Relaxed structures from a DFT study of one Ta atom on free-standing monolayer 1H-MoTe2 with O in place of one Te of the upper face

They can include metastable forms and reference structures, such as a clean host or a free molecule. Learned potentials proposed many of the starting structures, and made any amorphous part.

A slab (Mo21OTaTe41, net moment 3 μB), relaxed in r2SCAN+rVV10:
64
Lattice="15.928 3.0653 0 -10.6187 12.2614 0 0 0 18" pbc="T T F"
Te 0.01 0.134 6.949
Te -1.763 3.222 7.184
Te 1.794 3.279 7.165
Te -5.174 9.099 7.241
Te -0.002 6.213 7.303
Te 5.297 9.199 7.325
Te 3.382 12.132 7.259
Te 7.203 12.143 7.278
Te -0.17 12.192 7.264
Te 8.859 3.037 7.397
Te 12.486 3.018 7.432
Te 5.309 3.057 7.351
Te -3.527 6.093 7.352
Te 7.104 6.124 7.388
Te 10.647 6.074 7.353
Te 3.569 6.172 7.378
Te 8.898 9.149 7.378
Te -1.791 9.173 7.362
Te 1.722 9.198 7.369
Te -7.166 12.248 7.367
Te -3.604 12.232 7.359
Mo -9.188 11.128 8.946
Mo 1.563 1.38 8.982
Mo 14.383 4.387 9
Mo 5.266 1.02 9.139
Mo -3.491 4.032 9.133
Mo 3.51 4.071 9.123
Mo 0.013 4.163 9.075
Mo -1.769 7.122 9.146
Mo 1.74 7.16 9.146
Mo -6.835 9.96 9.107
Mo 7.063 10.127 9.138
Mo 1.501 13.041 9.139
Ta 4.005 14.054 9.073
Mo 7.059 4.068 9.169
Mo 10.661 4.068 9.163
Mo 8.913 7.113 9.17
Mo -5.239 7.151 9.154
Mo 5.339 7.192 9.165
Mo 3.53 10.137 9.157
Mo -3.574 10.178 9.158
Mo -0.07 10.227 9.162
Mo -1.832 13.22 9.165
O 0.042 0.198 9.953
Te 12.608 3.031 10.803
Te -7.297 12.224 10.765
Te 7.05 12.274 10.834
Te 5.264 3.04 10.943
Te 8.868 3.036 10.94
Te -3.514 6.068 10.943
Te 0.001 6.141 10.943
Te 3.546 6.133 10.918
Te 1.728 9.187 10.946
Te 8.881 9.185 10.935
Te -1.68 3.1 10.965
Te 1.717 3.133 10.968
Te 7.101 6.124 10.955
Te 10.682 6.079 10.964
Te -5.228 9.117 11.044
Te -1.797 9.159 10.953
Te 5.307 9.212 10.985
Te -3.632 12.234 10.953
Te 3.433 12.192 11.006
Te -0.146 12.202 11.051

A slab (Mo21OTaTe41, net moment 3 μB), relaxed in r2SCAN+rVV10:
64
Lattice="15.928 3.0653 0 -10.6187 12.2614 0 0 0 18" pbc="T T F"
Te 0.032 0.022 6.234
Te 1.81 3.06 6.544
Te -7.064 12.294 6.539
Te -1.749 3.047 6.563
Te 5.352 3.089 6.579
Te 8.881 3.084 6.604
Te -3.52 6.121 6.598
Te 3.563 6.142 6.596
Te 7.105 6.145 6.607
Te 10.628 6.145 6.595
Te 0.033 6.15 6.564
Te -5.274 9.207 6.567
Te -1.738 9.206 6.599
Te 1.801 9.215 6.6
Te 5.324 9.207 6.593
Te 8.852 9.229 6.601
Te -3.516 12.282 6.598
Te 7.069 12.295 6.566
Te 12.438 3.077 6.667
Te 0.041 12.291 6.66
Te 3.566 12.305 6.663
Mo 1.636 0.94 8.254
Mo 14.432 4.023 8.293
Mo 0.034 4.087 8.332
Mo -7.061 10.247 8.333
Mo 5.379 13.556 8.292
Mo 5.3 1.05 8.366
Mo -3.514 4.059 8.386
Mo 3.566 4.072 8.367
Mo 7.111 4.096 8.402
Mo 10.616 4.132 8.407
Mo -1.74 7.141 8.378
Mo -5.292 7.176 8.382
Mo 1.789 7.163 8.389
Mo 5.333 7.163 8.396
Mo 8.869 7.188 8.398
Mo -3.525 10.229 8.387
Mo 0.037 10.199 8.406
Mo 3.575 10.198 8.402
Mo 7.067 10.263 8.389
Mo -1.776 13.327 8.409
Mo 1.796 13.303 8.47
O 0.075 0.046 9.24
Te -1.667 3.008 10.139
Te 1.754 2.967 10.109
Te -7.173 12.294 10.114
Te 7.073 12.388 10.136
Te 5.318 3.07 10.181
Te 8.878 3.092 10.222
Te 12.544 3.228 10.197
Te -3.515 6.119 10.169
Te 0.028 6.102 10.166
Te 3.55 6.11 10.174
Te 7.103 6.148 10.193
Te 10.636 6.172 10.203
Te -5.316 9.228 10.167
Te -1.765 9.174 10.181
Te 1.805 9.197 10.21
Te 5.343 9.199 10.203
Te 8.852 9.251 10.182
Te -3.576 12.278 10.179
Te 3.75 12.316 10.198
Te -0.083 12.216 10.268
Ta 1.835 13.327 11.766

A slab (Mo21OTaTe41, net moment 3 μB), relaxed in r2SCAN+rVV10:
64
Lattice="15.928 3.0653 0 -10.6187 12.2614 0 0 0 18" pbc="T T F"
Ta 3.063 14.035 6.274
Te 5.292 15.317 7.569
Te -1.737 3.093 8.047
Te 0.037 12.287 8.028
Te 1.813 3.049 8.078
Te 5.348 3.091 8.098
Te 8.864 3.1 8.103
Te 12.398 3.225 8.107
Te -3.509 6.146 8.11
Te 0.041 6.148 8.074
Te 3.575 6.13 8.127
Te 7.112 6.147 8.141
Te 10.613 6.197 8.098
Te -5.27 9.213 8.071
Te -1.733 9.213 8.097
Te 1.808 9.187 8.095
Te 5.36 9.162 8.1
Te 8.867 9.231 8.124
Te 3.673 12.194 8.106
Te -7.066 12.303 8.068
Te -3.515 12.288 8.095
Te 7.113 12.279 8.051
Mo 14.41 4.047 9.747
Mo 5.39 13.525 9.747
Mo 1.624 0.931 9.787
Mo 0.027 4.092 9.85
Mo -7.057 10.24 9.844
Mo 1.799 13.304 9.828
Mo 5.323 1.059 9.883
Mo -3.51 4.074 9.883
Mo 3.574 4.067 9.898
Mo 7.109 4.091 9.92
Mo 10.611 4.172 9.905
Mo -5.278 7.193 9.9
Mo -1.717 7.157 9.888
Mo 1.787 7.155 9.902
Mo 5.34 7.162 9.93
Mo 8.88 7.193 9.929
Mo -3.517 10.238 9.881
Mo 3.602 10.171 9.901
Mo 0.051 10.262 9.869
Mo 7.071 10.261 9.893
Mo -1.712 13.302 9.874
O 0.044 0.029 10.672
Te -1.684 2.973 11.628
Te 1.748 2.958 11.633
Te 12.552 3.117 11.582
Te -7.162 12.294 11.626
Te 3.658 12.376 11.583
Te 7.037 12.398 11.628
Te 5.329 3.063 11.71
Te 8.903 3.069 11.701
Te -3.496 6.134 11.676
Te 0.029 6.104 11.686
Te 3.547 6.111 11.702
Te 7.114 6.14 11.721
Te 10.661 6.171 11.723
Te -5.301 9.247 11.679
Te -1.724 9.224 11.663
Te 1.798 9.22 11.689
Te 5.345 9.216 11.726
Te 8.861 9.268 11.698
Te -3.511 12.289 11.667
Te 0.082 12.308 11.661

A slab (Mo21OTaTe41, net moment 3 μB), relaxed in r2SCAN+rVV10:
64
Lattice="15.928 3.0653 0 -10.6187 12.2614 0 0 0 18" pbc="T T F"
Ta 3.344 14.203 6.126
Te 0 0.002 7.77
Te -1.77 3.048 8.209
Te 12.428 3.077 8.25
Te 0.005 6.13 8.236
Te 10.597 6.147 8.244
Te -5.306 9.198 8.236
Te 5.303 9.175 8.246
Te -7.094 12.292 8.246
Te -0.009 12.261 8.238
Te 3.56 12.291 8.243
Te 7.054 12.272 8.21
Te 1.79 3.03 8.251
Te 5.321 3.071 8.266
Te 8.846 3.068 8.271
Te -3.538 6.124 8.261
Te 3.538 6.114 8.277
Te 7.076 6.128 8.281
Te -1.77 9.198 8.269
Te 1.767 9.187 8.264
Te 8.835 9.211 8.265
Te -3.546 12.27 8.273
Mo 14.372 4.002 9.92
Mo 5.33 13.513 9.918
Mo 1.608 0.922 9.981
Mo -0.006 4.072 10.008
Mo 10.629 4.114 10.045
Mo -1.756 7.137 10.05
Mo 12.387 7.115 10.031
Mo -5.313 7.166 10.05
Mo -7.099 10.22 10.006
Mo 3.558 10.214 10.043
Mo 7.035 10.243 10.035
Mo 1.772 13.287 10.024
Mo 5.295 1.042 10.059
Mo 3.549 4.06 10.062
Mo 7.084 4.082 10.075
Mo 1.76 7.141 10.059
Mo 5.303 7.155 10.069
Mo 8.848 7.167 10.063
Mo -3.555 10.217 10.055
Mo 0.009 10.236 10.055
Mo -1.753 13.282 10.063
O 0.02 0.012 10.854
Te -1.719 2.956 11.782
Te 1.723 2.961 11.806
Te 12.529 3.096 11.774
Te -3.536 6.104 11.83
Te -0.002 6.089 11.843
Te -5.346 9.214 11.838
Te -1.769 9.191 11.839
Te 1.784 9.209 11.843
Te 8.823 9.236 11.839
Te -7.184 12.269 11.806
Te -3.552 12.265 11.849
Te 3.627 12.367 11.775
Te 7 12.37 11.781
Te 5.308 3.058 11.874
Te 8.889 3.069 11.855
Te 3.524 6.108 11.857
Te 7.082 6.137 11.863
Te 10.629 6.133 11.852
Te 5.299 9.213 11.857
Te 0.034 12.279 11.855

A slab (Mo21OTaTe41, net moment 3 μB), relaxed in r2SCAN+rVV10:
64
Lattice="15.928 3.0653 0 -10.6187 12.2614 0 0 0 18" pbc="T T F"
Te 5.194 15.272 6.946
Te 12.215 3.02 7.188
Te -5.156 9.093 7.24
Te 3.356 12.195 7.158
Te 5.288 3.114 7.321
Te 1.818 3.282 7.267
Te 0.01 6.308 7.263
Te 5.328 9.263 7.342
Te -6.925 12.213 7.27
Te -3.539 12.247 7.35
Te -0.09 12.256 7.303
Te -1.674 3.011 7.429
Te 8.79 3.096 7.377
Te -3.478 6.097 7.38
Te 3.552 6.227 7.385
Te 7.077 6.179 7.384
Te 10.642 6.153 7.356
Te -1.741 9.218 7.352
Te 1.778 9.243 7.354
Te 8.877 9.222 7.378
Te 7.052 12.347 7.366
Mo -8.919 11.593 8.945
Mo 13.997 3.763 8.999
Mo 4.891 13.31 8.978
Mo 5.361 1.105 9.127
Ta 0.45 1.768 9.071
Mo 10.632 4.092 9.128
Mo 0.091 4.444 9.14
Mo -6.737 10.123 9.101
Mo -3.525 10.176 9.147
Mo 0.009 10.269 9.144
Mo 3.554 10.32 9.125
Mo 7.08 10.261 9.14
Mo -1.79 13.28 9.142
Mo 1.689 13.274 9.074
Mo -3.505 4.049 9.159
Mo 7.021 4.12 9.164
Mo 3.608 4.171 9.16
Mo -5.248 7.16 9.159
Mo -1.724 7.195 9.163
Mo 1.738 7.24 9.165
Mo 8.88 7.168 9.166
Mo 5.314 7.258 9.167
O 5.157 15.209 9.951
Te -1.627 2.897 10.803
Te -7.103 12.28 10.831
Te 7.008 12.474 10.763
Te 8.83 3.09 10.918
Te -3.479 6.094 10.946
Te 3.546 6.219 10.949
Te 8.861 9.245 10.937
Te 1.8 9.284 10.94
Te -3.56 12.256 10.931
Te -0.032 12.292 10.94
Te 12.359 3.012 10.958
Te 5.285 3.085 10.983
Te 1.787 3.202 11
Te 10.656 6.121 10.952
Te 7.076 6.177 10.952
Te -5.199 9.137 11.034
Te -1.739 9.236 10.954
Te 5.321 9.31 10.953
Te 3.446 12.339 10.971
Te 0.011 6.285 11.054

A slab (Mo21OTaTe41, net moment 3 μB), relaxed in r2SCAN+rVV10:
64
Lattice="15.928 3.0653 0 -10.6187 12.2614 0 0 0 18" pbc="T T F"
Te 4.958 15.162 6.609
Te 12.078 2.985 6.989
Te 1.906 3.338 6.975
Te -1.759 3.063 7.148
Te 0.024 6.286 7.144
Te 3.458 12.189 7.127
Te 10.57 6.171 7.233
Te -0.116 12.207 7.206
Te 8.739 3.073 7.276
Te -3.529 6.155 7.268
Te 3.61 6.236 7.298
Te 7.068 6.174 7.342
Te -5.277 9.216 7.329
Te -1.795 9.202 7.312
Te 1.792 9.224 7.272
Te 5.379 9.283 7.321
Te 5.31 3.015 7.371
Te 8.835 9.284 7.371
Te -3.643 12.242 7.393
Te 7.158 12.423 7.403
Te -7.283 12.356 7.722
Ta 0.393 1.652 8.518
Mo 13.9 3.776 8.712
Mo 0.147 4.308 8.908
Mo 1.686 13.282 8.921
Mo 5.067 13.441 8.873
Mo 10.59 4.085 8.995
Mo 12.397 7.128 8.984
Mo 7.059 4.115 9.132
Mo 3.605 4.176 9.066
Mo -1.717 7.124 9.067
Mo -5.246 7.173 9.126
Mo 1.769 7.188 9.063
Mo 8.865 7.182 9.106
Mo 5.327 7.251 9.137
Mo 0.009 10.223 9.061
Mo 3.559 10.279 9.059
Mo -1.776 13.283 9.072
Mo -3.526 10.173 9.17
Mo 7.06 10.353 9.151
Mo 5.328 1.03 9.287
Mo -6.822 10.192 9.297
O 15.666 3.036 9.761
Mo -8.823 12.203 9.9
Te -1.607 2.849 10.5
Te 1.816 2.809 10.688
Te 12.374 3.025 10.769
Te 10.685 6.113 10.825
Te 0.029 12.276 10.824
Te 3.49 12.393 10.781
Te 8.875 3.087 10.858
Te -3.455 6.028 10.852
Te 0.052 6.109 10.891
Te 3.53 6.183 10.89
Te 7.1 6.187 10.916
Te -1.692 9.15 10.889
Te 1.801 9.237 10.857
Te 5.301 9.313 10.927
Te 8.856 9.253 10.897
Te 6.957 12.587 10.856
Te 5.301 3.153 10.965
Te -3.404 12.244 10.957
Te -5.144 9.066 11.058
Te -6.65 12.101 11.391

A slab (Mo21OTaTe41, net moment 3 μB), relaxed in r2SCAN+rVV10:
64
Lattice="15.928 3.0653 0 -10.6187 12.2614 0 0 0 18" pbc="T T F"
Te -6.708 12.044 6.96
Te 1.697 3.292 7.078
Te -3.292 12.175 7.144
Te 3.548 6.276 7.236
Te 3.511 12.28 7.245
Te -1.803 2.996 7.348
Te 5.263 3.071 7.323
Te 8.857 3.101 7.273
Te 12.394 3.073 7.315
Te -3.543 6.111 7.344
Te -0.006 6.186 7.307
Te 7.05 6.202 7.324
Te 10.57 6.174 7.348
Te -5.232 9.136 7.308
Te -1.709 9.15 7.296
Te 1.796 9.232 7.325
Te 0.062 12.261 7.286
Te 5.334 9.29 7.398
Te 8.787 9.285 7.378
Te 0.285 0.149 7.541
Te 7.002 12.445 7.464
Ta 3.085 1.592 8.768
Mo 3.376 4.323 9.042
Mo -5 13.054 8.965
Mo -0.066 4.138 9.076
Mo 7.089 4.128 9.061
Mo 10.601 4.091 9.106
Mo -5.305 7.148 9.145
Mo -1.757 7.147 9.129
Mo 12.37 7.137 9.135
Mo 1.789 7.189 9.115
Mo 5.273 7.188 9.144
Mo 8.798 7.214 9.149
Mo -3.439 10.209 9.079
Mo 0.014 10.223 9.105
Mo -6.904 10.274 9.118
Mo 3.516 10.302 9.143
Mo -1.709 13.295 9.059
Mo 1.784 13.28 9.11
Mo 14.131 3.972 9.153
Mo 7.065 10.359 9.192
Mo 4.969 13.359 9.185
Mo -9.23 12.218 10.057
O 4.759 15.091 10.341
Te 5.196 3.003 10.652
Te 1.619 2.876 10.815
Te -1.783 2.995 10.898
Te 12.327 3.047 10.945
Te 8.809 3.075 10.875
Te -3.53 6.111 10.934
Te 0.015 6.127 10.914
Te 7.037 6.122 10.917
Te 10.579 6.136 10.913
Te -5.205 9.183 10.921
Te -1.729 9.182 10.915
Te 1.762 9.214 10.919
Te 5.292 9.266 10.932
Te -3.365 12.226 10.915
Te 0.009 12.277 10.89
Te 7.007 12.584 10.922
Te 3.504 6.176 10.975
Te 8.822 9.267 10.958
Te -6.714 12.203 11.006
Te 3.415 12.264 11.04

A slab (Mo21OTaTe41, net moment 3 μB), relaxed in r2SCAN+rVV10:
64
Lattice="15.928 3.0653 0 -10.6187 12.2614 0 0 0 18" pbc="T T F"
Te -10.51 12.203 6.958
Te -6.898 12.121 7.106
Te 12.169 2.915 7.18
Te 8.627 2.955 7.226
Te -1.755 3.255 7.232
Te 5.22 3.028 7.32
Te 3.507 6.117 7.347
Te -3.528 6.223 7.262
Te 0.025 6.286 7.264
Te -5.289 9.106 7.3
Te 8.852 9.137 7.335
Te -1.767 9.203 7.332
Te -3.573 12.187 7.331
Te -0.08 12.221 7.333
Te 7.09 12.22 7.327
Te 1.692 2.957 7.36
Te 10.647 6.027 7.444
Te 7.047 6.093 7.368
Te 5.299 9.189 7.355
Te 1.805 9.253 7.373
Te 3.577 12.349 7.355
Mo 1.994 0.62 8.942
Mo -0.29 1.706 8.967
Mo 10.283 3.76 9.126
Mo 3.487 4.046 9.12
Mo 6.984 4.004 9.137
Mo -3.472 4.343 9.134
Mo -0.049 4.373 9.113
Ta 12.73 4.749 9.087
Mo -5.303 7.106 9.135
Mo 5.267 7.131 9.148
Mo 8.826 7.122 9.144
Mo -1.76 7.18 9.142
Mo 1.764 7.177 9.148
Mo -3.569 10.148 9.126
Mo -7.01 10.2 9.066
Mo -0.03 10.215 9.147
Mo 7.096 10.179 9.127
Mo 3.582 10.286 9.147
Mo -5.393 13.217 9.092
Mo 1.676 13.231 9.119
Mo -1.875 13.255 9.134
Mo 5.4 13.472 9.052
O -10.305 12.213 9.95
Te 1.64 2.856 10.752
Te 10.666 6.015 10.816
Te 5.195 2.993 10.918
Te 3.502 6.086 10.933
Te 7.049 6.083 10.922
Te -5.338 9.145 10.921
Te -1.784 9.208 10.947
Te 5.312 9.204 10.934
Te 8.846 9.155 10.942
Te 1.806 9.259 10.928
Te -3.624 12.198 10.91
Te -0.072 12.24 10.936
Te 7.07 12.309 10.859
Te 3.626 12.439 10.878
Te 12.229 2.934 11.025
Te 8.636 2.952 11.042
Te -1.703 3.131 10.957
Te -3.53 6.215 11.018
Te 0.017 6.248 11.01
Te -7.072 12.147 10.966

A slab (Mo21OTaTe41, net moment 3 μB), relaxed in r2SCAN+rVV10:
64
Lattice="15.928 3.0653 0 -10.6187 12.2614 0 0 0 18" pbc="T T F"
Te 5.249 14.835 6.357
Te 1.805 3.306 7.353
Te -1.825 3.027 7.453
Te 3.464 12.229 7.472
Te 12.318 3.148 7.577
Te -0.027 6.149 7.606
Te 3.586 6.194 7.629
Te 1.786 9.199 7.641
Te -0.033 12.287 7.604
Te 5.322 3.021 7.714
Te 8.795 3.107 7.657
Te -3.543 6.143 7.655
Te 7.061 6.181 7.699
Te 10.571 6.174 7.675
Te -5.257 9.219 7.67
Te -1.763 9.209 7.655
Te 5.352 9.266 7.671
Te 8.821 9.278 7.701
Te -3.552 12.251 7.705
Te 7.164 12.399 7.763
Te -7.224 12.371 8.118
Ta 0.471 1.102 8.347
Mo 5.08 13.499 9.204
Mo -0.124 4.015 9.304
Mo 1.791 13.343 9.331
Mo -3.499 4.074 9.419
Mo 3.547 4.14 9.405
Mo 10.568 4.099 9.447
Mo 13.972 4.243 9.406
Mo 1.779 7.13 9.42
Mo -1.755 7.157 9.441
Mo 0.022 10.24 9.418
Mo 3.559 10.301 9.412
Mo -1.753 13.311 9.444
Mo 7.053 4.131 9.49
Mo -5.286 7.177 9.476
Mo 5.288 7.22 9.482
Mo 8.83 7.227 9.483
Mo -3.493 10.196 9.51
Mo 7.056 10.32 9.494
Mo -6.841 10.165 9.613
Mo -5.16 13.301 9.613
O 15.619 3.152 10.054
Mo -8.899 12.114 10.256
Te 1.698 2.593 10.801
Te 12.358 3.063 11.244
Te 0.021 6.021 11.169
Te -3.504 6.101 11.233
Te 10.625 6.158 11.223
Te 1.802 9.218 11.196
Te 0.075 12.304 11.18
Te 3.555 12.418 11.151
Te 6.95 12.554 11.196
Te -1.774 3.066 11.272
Te 5.271 3.139 11.302
Te 8.831 3.091 11.261
Te 3.506 6.127 11.254
Te 7.063 6.193 11.277
Te -1.678 9.177 11.257
Te 5.281 9.291 11.266
Te 8.833 9.279 11.275
Te -3.358 12.244 11.329
Te -5.15 9.1 11.387
Te -6.625 12.12 11.643

A slab (Mo21OTaTe41, net moment 3 μB), relaxed in r2SCAN+rVV10:
64
Lattice="15.928 3.0653 0 -10.6187 12.2614 0 0 0 18" pbc="T T F"
Te 5.303 14.784 5.934
Ta -0.005 0.749 8.141
Te -1.726 3.014 8.401
Te 1.733 3.005 8.399
Te 5.319 3.049 8.439
Te 12.504 3.071 8.448
Te 0.01 6.131 8.431
Te 10.613 6.128 8.444
Te -5.338 9.201 8.444
Te 5.304 9.227 8.444
Te -7.196 12.258 8.449
Te 0.011 12.27 8.444
Te 3.602 12.359 8.439
Te 6.997 12.359 8.445
Te 8.889 3.073 8.463
Te -3.545 6.108 8.46
Te 3.544 6.111 8.464
Te 7.079 6.141 8.455
Te -1.774 9.193 8.45
Te 1.793 9.223 8.457
Te 8.816 9.23 8.462
Te -3.576 12.263 8.46
Mo 5.245 1.031 10.249
Mo 3.529 4.017 10.235
Mo 0.009 4.069 10.225
Mo 7.08 4.087 10.242
Mo -1.759 7.13 10.236
Mo 1.768 7.149 10.239
Mo 12.405 7.091 10.237
Mo -5.319 7.159 10.242
Mo 5.308 7.168 10.247
Mo 8.855 7.164 10.248
Mo -7.111 10.243 10.236
Mo -3.561 10.208 10.241
Mo 0.003 10.227 10.239
Mo 3.57 10.266 10.247
Mo -1.77 13.279 10.241
Mo 1.79 13.314 10.234
Mo 5.298 13.651 10.159
Mo 1.542 0.86 10.261
Mo 14.387 3.93 10.262
Mo 10.685 4.105 10.251
Mo 7.033 10.268 10.252
O -0.002 0.009 11.312
Te -1.707 2.985 12.039
Te 1.717 2.976 12.039
Te 5.299 3.058 12.041
Te 8.878 3.07 12.023
Te -3.537 6.096 12.018
Te 0.007 6.106 12.029
Te 3.533 6.092 12.018
Te 7.08 6.137 12.037
Te 10.638 6.135 12.044
Te -5.339 9.201 12.037
Te -1.773 9.188 12.027
Te 1.787 9.22 12.028
Te 8.821 9.234 12.033
Te -3.566 12.262 12.024
Te 0.016 12.271 12.032
Te 3.627 12.391 11.997
Te 6.97 12.395 11.997
Te 12.458 3.055 12.063
Te 5.299 9.22 12.051
Te -7.146 12.244 12.065

A slab (Mo21OTaTe41, net moment 3 μB), relaxed in r2SCAN+rVV10:
64
Lattice="15.928 3.0653 0 -10.6187 12.2614 0 0 0 18" pbc="T T F"
Te -10.273 12.061 6.633
Te -1.903 3.312 6.968
Te -6.78 12.155 6.987
Te 1.733 3.045 7.142
Te 0.005 6.296 7.137
Te 7.173 12.161 7.14
Te 5.306 3.085 7.205
Te -3.559 6.173 7.245
Te -5.21 9.143 7.209
Te 10.549 6.089 7.334
Te 3.505 6.19 7.26
Te 7.025 6.163 7.32
Te 8.844 9.174 7.295
Te -1.726 9.252 7.283
Te 1.803 9.312 7.346
Te 5.256 9.27 7.305
Te -3.442 12.287 7.282
Te 0.02 12.352 7.339
Te 8.86 3.086 7.376
Te 3.483 12.459 7.426
Te 12.617 3.253 7.872
Ta -0.401 1.628 8.523
Mo 2.034 0.714 8.714
Mo -0.145 4.302 8.897
Mo -6.996 10.2 8.936
Mo 5.594 13.411 8.915
Mo 3.503 4.074 8.969
Mo -1.755 7.168 9.04
Mo 12.297 7.211 9.04
Mo -5.313 13.278 8.991
Mo 6.984 4.081 9.084
Mo -5.295 7.166 9.065
Mo 1.724 7.182 9.064
Mo 5.247 7.213 9.093
Mo 8.809 7.168 9.116
Mo -3.533 10.227 9.056
Mo -0.009 10.287 9.123
Mo 3.577 10.349 9.133
Mo 7.071 10.25 9.064
Mo -1.769 13.284 9.165
Mo 10.477 4.148 9.265
Mo 1.564 13.28 9.325
O -10.283 12.214 9.766
Mo 14.228 2.946 10.059
Te 1.596 2.856 10.501
Te -1.842 2.798 10.656
Te 5.173 3.04 10.821
Te 3.466 6.083 10.826
Te -5.307 9.208 10.833
Te -7.079 12.21 10.776
Te 7.162 12.346 10.813
Te -3.521 6.143 10.86
Te -0.032 6.123 10.871
Te 7.001 6.147 10.879
Te -1.789 9.185 10.863
Te 1.789 9.243 10.875
Te 8.834 9.241 10.872
Te 5.312 9.262 10.903
Te -3.613 12.26 10.862
Te 3.691 12.542 10.897
Te 8.652 3.077 10.964
Te 10.578 6.232 10.952
Te -0.139 12.184 11.064
Te 11.918 2.961 11.367

A slab (Mo21OTaTe41, net moment 3 μB), relaxed in r2SCAN+rVV10:
64
Lattice="15.928 3.0653 0 -10.6187 12.2614 0 0 0 18" pbc="T T F"
Te 3.239 12.024 6.947
Te 7.228 12.203 7.134
Te -1.755 3.137 7.224
Te 3.549 6.109 7.239
Te 1.651 9.08 7.206
Te 1.745 3.107 7.287
Te 5.339 3.072 7.32
Te 8.943 3.073 7.348
Te -3.559 6.14 7.316
Te -0.046 6.132 7.265
Te 7.142 6.097 7.299
Te 8.888 9.148 7.255
Te -5.291 9.215 7.285
Te -1.819 9.209 7.276
Te 5.319 9.171 7.275
Te -7.166 12.333 7.341
Te -3.557 12.293 7.34
Te -0.033 12.26 7.319
Te 10.682 6.087 7.355
Te 12.593 3.066 7.49
Te 5.263 15.081 7.546
Mo 5.087 12.455 8.756
Mo 1.753 7.102 9.046
Mo 5.319 7.104 9.041
Mo 3.378 10.139 8.969
Mo 7.162 10.215 9.034
Mo 5.277 1.048 9.122
Mo -3.484 4.103 9.123
Mo -0.039 4.14 9.099
Mo 3.537 4.123 9.081
Mo 7.13 4.076 9.117
Mo -5.35 7.169 9.088
Mo -1.783 7.186 9.085
Mo 8.89 7.157 9.11
Mo -7.043 10.249 9.067
Mo -3.554 10.223 9.108
Mo -0.03 10.172 9.071
Mo 1.869 13.069 9.111
Mo -1.754 13.294 9.134
Mo 1.699 1.199 9.158
Mo 10.7 4.072 9.17
Mo 14.346 4.458 9.204
Ta 4.502 14.381 10.215
O 0.123 0.709 10.451
Te 5.301 9.189 10.748
Te 1.719 9.101 10.848
Te 6.982 12.36 10.8
Te 12.586 3.026 10.916
Te 5.306 3.093 10.893
Te 8.895 3.065 10.938
Te 1.774 3.203 10.94
Te 7.091 6.141 10.88
Te 10.662 6.147 10.916
Te -3.565 6.184 10.881
Te -0.009 6.174 10.881
Te 3.556 6.152 10.865
Te -5.339 9.213 10.897
Te -1.793 9.206 10.899
Te 8.834 9.211 10.906
Te 0.004 12.209 10.901
Te -7.166 12.295 10.89
Te -3.563 12.275 10.906
Te 3.433 11.959 11.032
Te -1.74 3.269 11.053

A slab (Mo21OTaTe41, net moment 3 μB), relaxed in r2SCAN+rVV10:
64
Lattice="15.928 3.0653 0 -10.6187 12.2614 0 0 0 18" pbc="T T F"
Te 12.261 2.985 7.04
Te -1.782 3.2 7.05
Te -6.962 12.179 7.035
Te 8.783 3.044 7.132
Te 1.764 3.202 7.051
Te -3.487 12.226 7.14
Te 5.29 3.042 7.202
Te 7.069 6.148 7.172
Te 10.611 6.12 7.214
Te -3.562 6.154 7.187
Te 0 6.184 7.197
Te 3.56 6.159 7.186
Te -5.319 9.198 7.241
Te -1.757 9.193 7.186
Te 1.791 9.218 7.202
Te 5.315 9.233 7.244
Te 8.836 9.223 7.192
Te 0.023 12.248 7.234
Te 3.612 12.322 7.295
Te 7.011 12.323 7.297
Te -0.003 0.13 7.546
Mo 2.174 1.229 8.822
Mo 13.751 4.295 8.824
Mo 10.548 3.996 8.939
Mo -5.256 13.189 8.941
Mo -3.488 4.105 8.961
Mo -0.01 4.134 8.967
Mo 3.48 4.101 8.957
Mo 7.079 4.097 8.961
Mo -5.321 7.132 9.008
Mo -1.787 7.161 8.992
Mo 1.786 7.167 8.993
Mo 5.323 7.153 8.998
Mo 8.821 7.175 8.978
Mo -3.496 10.234 8.988
Mo 0.005 10.183 9.006
Mo 3.515 10.234 9.037
Mo 7.116 10.236 9.034
Mo -7.1 10.268 9.016
Mo -1.802 13.294 8.972
Mo 1.789 13.326 9.013
Mo 5.309 13.249 9.229
Ta -0.001 0.866 10.252
Te 5.293 3.031 10.702
Te 10.619 6.095 10.703
Te -1.748 3.089 10.841
Te 1.734 3.095 10.835
Te 8.808 3.058 10.783
Te 12.344 3.094 10.791
Te -3.545 6.12 10.791
Te 3.552 6.123 10.78
Te 7.084 6.119 10.784
Te 0 6.154 10.779
Te -5.294 9.212 10.769
Te -1.769 9.19 10.805
Te 1.76 9.178 10.82
Te 5.317 9.196 10.8
Te 8.865 9.17 10.82
Te -7.049 12.292 10.796
Te -3.521 12.255 10.796
Te -0.016 12.27 10.762
Te 3.465 12.226 10.876
Te 7.156 12.226 10.875
O 5.312 14.528 10.965
